Calculated properties

Formula & Case & Functional & Mean atomic charge of Mg from Bader analysis [e] & Mean atomic charge of Hf from Bader analysis [e] & Mean atomic charge of Zr from Bader analysis [e] & Mean atomic charge of O from Bader analysis [e] \\
\hline
polar o-Hf0.5Zr0.5O2 with 3.12% of the cations replaced by Mg and 1.56% of the O sites left vacant as compensation & on a (001) polar-phase template at -2% epitaxial strain, in its own energetically favored orientation, one Zr16Hf15MgO63 quasirandom configuration & r²SCAN+rVV10 & 1.77 & 2.73 & 2.69 & -1.36 \\